DFT results

1. amorphous HfO$_2$ surface with an OH density of 6.7 nm⁻², Hf(NO3)4 adsorbed on a full inhibitor layer of aniline (bound by aniline + OH* → C6H6N* + H2O; 4.2 per nm²), less one molecule per cell,, 1.19 nm² cell: transition-state theory on rev-vdW-DF2//r2SCAN+rVV10 (remark: not checked against measurements; one patch of a glass that a learned potential made; with estimated vibrations) Arrhenius activation energy of molecular desorption (250 °C) 0.51 eV, log10 of the rate constant of molecular desorption in s⁻¹ (150 °C) 11.6, log10 of the rate constant of molecular desorption in s⁻¹ (250 °C) 12.8